When monoclinic (P21/c) ZrO2 (clamped to the polar phase's (111) plane at +3% biaxial strain, in its own lowest orientation) is calculated with HSE06 on r2SCAN+rVV10 geometries (remark: not checked against measurements), the calculated band gap is 5.48 eV. When gaseous AlCCl2H3O in the saturated vapor over solid Al3(OMe)3Cl6 (molecular crystal, space group P21/c, 4 formula units per primitive cell) is calculated with r2SCAN+rVV10//rev-vdW-DF2 (remark: the same calculation in rev-vdW-DF2 missed its lab check on differences between like compounds; melting and decomposition are ignored), the mole fraction at the temperature giving a vapor pressure of 1 Torr is 2e-13. We ran CCSD(T)//ωB97X-D3(BJ) on the dissociative (e,2e) reaction of gas-phase CoF(NH2) leading to neutral Co(NH2) and the F⁺ ion (remark: not checked against measurements) and found that its reaction threshold energy from thermochemistry at 0 K is 22.90 eV. We ran LDA on HfO2 in the polar orthorhombic Pca2_1 structure with Gd replacing 12.5% and Ge replacing 6.25% of the cations, charge-balanced by vacancies on 3.12% of the O sites (stress-free, one quasi-random Hf26Gd4Ge2O62 cell, single domain, axis 1 the long one and 3 along the polarization as counted from fluorite) (remark: not checked against measurements) and found that its piezoelectric coefficient d33 is -2.3 pm/V, its piezoelectric coefficient d31 is 2.4 pm/V, its piezoelectric coefficient d32 is -2.3 pm/V, its piezoelectric coefficient d15 is 21.4 pm/V, its piezoelectric coefficient d24 is 18.4 pm/V and its d33,f piezo coefficient of a clamped thin film (c-axis direction) is -2.17 pm/V. We ran ωB97M-V//ωB97X-D3(BJ) on the gas-phase dissociative electron attachment e⁻ + SiOBr → SiBr⁻ + O (remark: not checked against measurements) and found that its reaction threshold energy from thermochemistry at 0 K is 4.33 eV. When the reaction O-H* + MoF6 → O-MoF5* + HF at a full inhibitor layer of acetic acid (bound by AcOH + OH* → C2H3O2* + H2O; 3.4 per nm²), less one molecule per cell, on a-SiO2 with an OH site density of 4.1 sites/nm² (1.45 nm² cell, gas at 10 Pa) is calculated with transition-state theory on optB88-vdW//r2SCAN+rVV10 (remark: not checked against measurements; one patch of a glass that a learned potential made; the slab has a lower form; with estimated vibrations), the common logarithm of the forward reaction rate coefficient (per second, from the adsorbed state) at 400 °C is 7.6. When 2H-WS2 (P63/mmc) with As on 1.56% of the S sites (5.7×10²⁰ cm⁻³) (bulk layered crystal, periodic array of neutral dopants, at the undoped r2SCAN+rVV10 lattice) is calculated with r2SCAN+rVV10 (remark: not checked against measurements), the average relative change in lattice parameter for an unconstrained cell is -0.070 %, the eigenstrain along the c axis is -0.571 %, the relative change in lattice parameter perpendicular to c at zero stress is 0.180 %, the linear lattice strain per unit dopant concentration is -1.23 Å^3 and the calculated ΔEg from dopant-induced strain only is -0.032 eV. When a gallium–nitrogen divacancy in GaN (net spin 0 μB at charge 0 and 1 μB at charge -1) is calculated with r2SCAN (remark: a lower electronic state was found; such energies were too low in their lab check), the Eem for electron capture at q = 0 (vertical, if radiative) is 0.22 eV and the vertical absorption energy for exciting a valence band electron to the defect at charge 0 is 2.15 eV. When the gas-phase dissociative electron attachment e⁻ + SiOCl → SiO⁻ + Cl is calculated with r2SCAN-D4//ωB97X-D3(BJ) (remark: not checked against measurements), the reaction threshold energy from thermochemistry at 0 K is 1.93 eV. When the reaction PH3(g) → PH2* + H* (dissociative adsorption) at the two atoms of one dimer (bare Si and bare Si) on clean 2×1-reconstructed Si(001) surface with one Ga impurity just beneath the reaction site (2.36 nm² cell) is calculated with HSE06-D3(BJ)//r2SCAN+rVV10 (remark: r2SCAN+rVV10 missed its lab check on barriers; the adsorbed state is at another site), the transition-state energy relative to the adsorbed state is 0.84 eV. When gaseous SbClBr2 (name: dibromochloroantimony) is calculated with ωB97X-D3(BJ), the vibrational zero-point energy is 0.077 eV. We ran B2GP-PLYP-D3(BJ)//ωB97X-D3(BJ) on the gas-phase dissociative ionization e⁻ + Ni(CO)3(NCMe) → Ni(CO)3 + MeCN⁺ + 2 e⁻ (NCMe: acetonitrile) (remark: not checked against measurements; the double hybrid and the other functionals disagree) and found that its reaction threshold energy from thermochemistry at 0 K is 13.20 eV.